Calculated properties

formula & symmetry & case & functional & remark & surface energy [J/m²] \\
\hline
monoclinic SnAgYTe$_3$ & No. 11 & (100)-oriented surface, 8.5 Å film & r2SCAN+SOC & doubtful: it includes the strain energy of another functional's geometry & 0.34 \\
tetragonal Pt$_3$Fe & No. 139 & (100)-oriented surface, 3.9 Å film & PBEsol+SOC & doubtful: it includes the strain energy of another functional's geometry & 2.29 \\
tetragonal YTe$_2$ & No. 129 & (100)-oriented surface, 15.3 Å film & HSE12s & doubtful: it includes the strain energy of another functional's geometry & 0.40 \\
cubic MnMoV$_2$ & No. 216 & (110)-oriented surface, 4.2 Å film & WC & doubtful: it includes the strain energy of another functional's geometry & 3.12 \\
tetragonal HfGeO$_4$ & No. 113 & (100)-oriented surface, 9.2 Å film & MACE-MPA-0 (machine-learned potential) & - & 0.89 \\
Ba5Sr4 & I4/mmm & (100) surface, 21.5 Å film & GAM & doubtful: it includes the strain energy of another functional's geometry & 0.42 \\
rhombohedral Al$_2$HfSc$_4$ & No. 166 & (10-11)-oriented surface, 8.2 Å film & PET-OMAD-S (machine-learned potential) & - & 1.51 \\
hexagonal Sc$_2$AsTe & No. 194 & (11-20)-oriented surface, 5.9 Å film & r²SCAN & - & 1.14 \\
monoclinic TaTi$_2$Hf$_3$N$_6$ & No. 12 & (010)-oriented surface, 9.3 Å film & PET-MAD-S 1.6 (machine-learned potential) & - & 2.78 \\
tetragonal Al$_5$CuNi$_4$ & No. 123 & (110)-oriented surface, 8.2 Å film & GGA-PBEsol & - & 1.67 \\
La2Rh2In3 & C2/m & (100) surface, 9.4 Å film & r²SCAN & - & 0.93 \\
ScPt2Si & Cmcm & (010) surface, 14.6 Å film & r²SCAN & - & 1.94 \\